Computed values

| compound | space group | system | theory | remark | phonon MFP at 50% thermal conductivity accumulation [nm] |
|---|---|---|---|---|---|
| ZnInGaO4 (indium gallium zinc oxide) | R3m, #160 | oxygen monovacancy (V_O), ordered configuration, O site (3 Ga, 1 Zn neighbors), charge state q = 0, n_def = 1 × 10²⁰ cm⁻³, T = 300 K, BTE-RTA | r2SCAN + T-matrix and Boltzmann transport | this method missed its lab check; the real, disordered material conducts heat much less well; a lower structure may have been missed; this charge state may not be the stable one | 210 |
| baddeleyite (zirconia) | - | H_{O} defect, 3-fold O site, q = +1, 1e20 cm⁻³ defects, no phonon-carrier scattering, relaxation time approximation at 300 K | HSE06 (partly with r2SCAN force constants) + T-matrix and Boltzmann transport | the same calculation in r2SCAN missed its lab check on dopants that give free carriers; the defect's scattering is probably a little low; the host's anharmonic force constants fit less well than usual | 26 |